| Crystal | Symmetry | System | lab value | Theory | Result |
|---|---|---|---|---|---|
| Ga1 In1 P1 Sb1 | P4mm | - | - | r2SCAN meta-GGA | density 5.700 g/cc; average nearest-neighbour interatomic distance 2.599 Å; lattice constant a 3.751 Å; c-axis lattice parameter 6.983 Å; average distance from the P site to its 5 nearest neighbors 2.647 Å |
| Al2 C2 Mo3 Ti1 | P3m1 | - | - | GGA-PBEsol | density 6.559 g/cc; average nearest-neighbour interatomic distance 2.259 Å; lattice constant a 3.001 Å; c-axis lattice parameter 13.43 Å; average distance from the Mo site to its 3 nearest neighbors 2.102 Å |
| As2 C1 Ca1 | R-3m | - | - | r2SCAN meta-GGA | density 2.789 g/cc; average nearest-neighbour interatomic distance 2.077 Å; lattice constant a 4.759 Å; c-axis lattice parameter 18.39 Å; average first-shell bond length around the As site 1.754 Å |
| Sb1 Sn1 Ta6 | Pm-3 | - | - | GGA-PBEsol | density 15.19 g/cc; average nearest-neighbour interatomic distance 2.695 Å; lattice constant a 5.253 Å; mean separation ⟨d⟩ between antimony and its 12 closest neighbors 2.934 Å; mean separation ⟨d⟩ between tin and its 12 closest neighbors 2.939 Å |
| ordered NaI₀.₇₅Cl₀.₂₅ | Pm-3m | - | - | GGA-PBEsol | density 3.438 g/cc; average nearest-neighbour interatomic distance 3.131 Å; lattice constant a 6.261 Å; mean separation ⟨d⟩ between chlorine and its 6 closest neighbors 3.131 Å; mean separation ⟨d⟩ between iodine and its 6 closest neighbors 3.131 Å |
| C4 Nb3 Ti1 | Pm-3m | - | - | GGA-PBEsol | density 7.236 g/cc; average nearest-neighbour interatomic distance 2.207 Å; lattice constant a 4.413 Å; mean separation ⟨d⟩ between titanium and its 6 closest neighbors 2.207 Å; mean separation ⟨d⟩ between niobium and its 6 closest neighbors 2.207 Å |
| zinc-blende SiGe | F-43m | -0.5% biaxial strain in the (001) plane | - | GGA-PBEsol | density 3.964 g/cc; average nearest-neighbour interatomic distance 2.393 Å; minimum first-shell distance around Ge 2.393 Å; longest center-to-vertex distance in the Ge coordination polyhedron 2.393 Å; out-of-plane strain ε⊥ for the (001) orientation 0.379 % |
| ordered Mg₀.₅Zn₀.₅ | Pmma | - | - | r2SCAN meta-GGA | density 4.329 g/cc; average nearest-neighbour interatomic distance 2.807 Å; mean separation ⟨d⟩ between zinc and its 12 closest neighbors 2.895 Å; mean separation ⟨d⟩ between magnesium and its 12 closest neighbors 2.915 Å |
| B1 W1 | P-6m2 | - | B1 W1 (I41/amd): density = 15.2 g/cm³ (298 K) | GGA-PBEsol | density 14.31 g/cc; average nearest-neighbour interatomic distance 2.269 Å; lattice constant a 2.948 Å; c-axis lattice parameter 3.000 Å; average distance from the B site to its 6 nearest neighbors 2.269 Å |
| Mo1 Ta1 | Pm-3m | - | - | GGA-PBEsol | density 14.09 g/cc; average nearest-neighbour interatomic distance 2.768 Å; lattice constant a 3.196 Å; mean separation ⟨d⟩ between molybdenum and its 8 closest neighbors 2.768 Å; mean separation ⟨d⟩ between tantalum and its 8 closest neighbors 2.768 Å |
| rock-salt SrO | Fm-3m | under biaxial strain of -3% in the (001) plane | unstrained SrO (cubic, Fm-3m): density = 5.1 g/cm³ (298 K) | GGA-PBEsol | density 5.349 g/cc; average nearest-neighbour interatomic distance 2.485 Å; minimum first-shell distance around Sr 2.485 Å; longest center-to-vertex distance in the Sr coordination polyhedron 2.605 Å; out-of-plane strain ε⊥ for the (001) orientation 1.716 % |
| rock-salt CsBr | - | - | a = 7.23 Å (β, rock-salt); CsBr (phase not stated): density = 4.44 g/cm³ (cubic) | GGA-PBEsol | density 3.787 g/cc; average nearest-neighbour interatomic distance 3.600 Å; lattice constant a 7.200 Å; average distance from the Cs site to its 6 nearest neighbors 3.600 Å |
| CoNi3Al4 | Im-3m | - | - | GGA-PBEsol | density 6.117 g/cc; average nearest-neighbour interatomic distance 2.473 Å; lattice constant a 5.710 Å; mean separation ⟨d⟩ between nickel and its 8 closest neighbors 2.473 Å; mean separation ⟨d⟩ between cobalt and its 8 closest neighbors 2.473 Å |
| Br3 F1 Rb4 | Pm-3m | - | - | GGA-PBEsol | density 3.372 g/cc; average nearest-neighbour interatomic distance 3.331 Å; lattice constant a 6.663 Å; mean separation ⟨d⟩ between fluorine and its 6 closest neighbors 3.331 Å; mean separation ⟨d⟩ between bromine and its 6 closest neighbors 3.331 Å |
| ordered CdS₀.₇₅Se₀.₂₅ | P-43m | - | - | GGA-PBEsol | density 5.060 g/cc; average nearest-neighbour interatomic distance 2.544 Å; lattice constant a 5.897 Å; average distance from the Cd site to its 4 nearest neighbors 2.554 Å |
| C2 Ta1 Ti1 | P-4m2 | - | - | GGA-PBEsol | density 7.886 g/cc; average nearest-neighbour interatomic distance 2.050 Å; lattice constant a 3.355 Å; c-axis lattice parameter 4.729 Å; average distance from the Ti site to its 4 nearest neighbors 2.048 Å |